First-principles data

We ran r2SCAN on r2SCAN+rVV10 geometries on a surface Hf atom (bonded to 5 F and 2 O, and to N of the adsorbate; 1.0 Å below the adsorbate-free surface's top heavy atom) beside intact adsorbed Hf(NMe2)4 on monoclinic HfO₂(1̄11) fluorinated to 18.3 F atoms/nm² (at a coverage of 0.76/nm²) (remark: the surface is metastable, as it has a lower form; a bond of the surface opens; less sure, as electrons probably drifted into a level that the hole pulls down) and found that its Bader charge on core-ionised Hf, counting the hole's positive charge is 2.84 e.